Computed values

Calculations on tetragonal MgNa2SiSe4 (No. 121) with PET-OMat-S (machine-learned potential) yield a minimum optical phonon frequency ω_min at the Γ point (imaginary modes negative) of 56.38 1/cm.

With PET-OMat-S (machine-learned potential), we obtain for Mg4RhAu (Cmmm) a minimum optical phonon frequency ω_min at the Γ point (imaginary modes negative) of 64.43 1/cm.

With r2SCAN+D4, we obtain for monoclinic C2H8AtN (No. 12) a minimum optical phonon frequency ω_min at the Γ point (imaginary modes negative) of 29.79 1/cm, a direction-averaged optical dielectric constant of 2.960 and an isotropically averaged refractive index n(λ → ∞) of 1.720.

Calculations on triclinic C10H22MnN4O16P4 (No. 2) (7.5 GPa) with r2SCAN+rVV10 yield a minimum optical phonon frequency ω_min at the Γ point (imaginary modes negative) of 56.55 1/cm.